Simulation summary

HSE06 on r²SCAN geometries gives a Ga atom (bonded to 4 O; to 5 O without the defect; 3.14 Å from the defect) at an O vacancy (charge 0; the missing O was bonded to 1 In, 1 Ga and 2 Zn; nearest metals Zn at 1.4 Å, Zn at 1.7 Å, In at 2.3 Å, Ga at 2.7 Å and Ga at 3.1 Å) in amorphous InGaZnO₄ generated with a cooling rate of 3 K/ps (remark: such values missed their lab check; a learned potential made the glass; includes a lasting rearrangement of the glass) a quadrupole coupling C_Q of ⁷¹Ga of 16.9 MHz.